First-principles data

We ran rVV10 on graphite (carbon) [P63/mmc, No. 194] (+3% biaxial strain in (0001), no Poisson relaxation) and found that its elastic strain energy is 56.49 meV/atom and its direction-averaged in-plane stress σip (positive for tension) is 31.66 GPa. We ran RPBE on TiPdSi2 [Pmc21, No. 26] (under biaxial strain of -1% in the (100) plane) and found that its DOS near EF (about ±0.2 eV) is 0.432 states/eV per atom. When KCuH3 [I4/mcm, No. 140] (+2.4% [110] uniaxial strain, lateral dimensions fixed) is calculated with DFT-PBEsol (remark: doubtful: the cells may differ in a second way, such as a distortion that only some of them made, so their differences needn't come from the stated change), the softest optical mode frequency at q = 0 (negative if unstable) is 76.98 cm⁻¹. When YFe3 [R-3m] (-2.4% biaxial strain in the (0001) plane, other dimensions held) is calculated with SevenNet-l3i5 (machine-learned potential), the elastic strain energy is 12.90 meV/atom and the direction-averaged in-plane stress σip (positive for tension) is -5.841 GPa.